Simulation summary

We ran r²SCAN on r²SCAN+rVV10 geometries on a surface Hf atom (bonded to 6 O, and to N of the adsorbate; 0.9 Å below the adsorbate-free surface's top heavy atom) beside the adsorbed product of the step O-H* + O-Hf(C5H5)(NMe2)2* → (O)2Hf(C5H5)(NMe2)* + HNMe2 (earlier: HfCp(NMe2)3 binds at O-H and loses NMe2 as HNMe2) on hydroxylated monoclinic HfO2(001) surface (7.6 bridging OH/nm²) (surface coverage 0.95 nm⁻²) (remark: the product may have lower forms) and found that its ground-state Bader charge of Hf is 2.63 e and its final-state partial charge on Hf from Bader analysis, including the charge of the core hole is 2.75 e.